First-principles data

formula; symmetry; functional; relative total energy ΔE of the half-Heusler structure [meV atom⁻¹]
RbNaO; P4/nmm; r2SCAN meta-GGA; 179